| formula | symmetry | functional | result |
|---|---|---|---|
| Ti3Pt2In3 | P-62m | DFT (r2SCAN) | slope of ln(magnetic moment) vs. ln(volume) 1.43; bulk modulus −V(∂P/∂V) 133 GPa |
| HgBeS2 | P-4m2 | DFT (r2SCAN) | band gap pressure coefficient 28.5 meV/GPa; computed band gap volume deformation potential -2.13 eV; computed rate of change of the minimum vertical gap with the natural logarithm of volume -2.13 eV; bulk modulus −V(∂P/∂V) 74.9 GPa |
| C16H32O4 | P-1 | DFT (r2SCAN) | band gap Eg neglecting spin-orbit coupling (r2SCAN) 5.32 eV |
| Nb3Ru3Ir2 | Pmmm | DFT (r2SCAN) | average partial charge on niobium by Bader partitioning 1.34 e; average partial charge on ruthenium by Bader partitioning -0.49 e; average partial charge on iridium by Bader partitioning -1.26 e |
| FrBeF3 | Pnma | DFT (r2SCAN) | hull distance 2 meV/atom; crystal density 4.98 g/cm^3; heat of formation with spin-orbit effects included -3.346 eV per atom |
| Ti2NH | P3m1 | DFT (r2SCAN) | shortest Ti–H bond length 1.82 angstrom; shortest Ti–N bond length 2.08 angstrom |
| Ra2YV3O8 | Cmmm | r²SCAN+U | electron effective mass 0.97 mₑ |
| CaP3 (calcium triphosphide) | C2/m | r²SCAN + spin-orbit coupling | r2SCAN+SOC band gap 0.29 eV |